Compound & Symmetry & Method & Remark & Result \\
\hline
Sr2LaCu4O8 & Cmmm & r²SCAN & elastically unstable & ρ 5.85 g/cm3 \\
Ba4Ir & I41/amd & r²SCAN & - & minimum barium–iridium bond distance d_min 2.99 Å \\